According to TASK, a Se vacancy near the interface of amorphous HfO2 on monolayer WSe2 (1.6 Å into monolayer WSe2 from interface 1, site bonded to 3 W) (remark: one site in one model; the same calculation in HSE06 missed its lab check) has a thermodynamic charge transition level ε(0/-1) relative to the valence band maximum of monolayer WSe2 of 1.14 eV.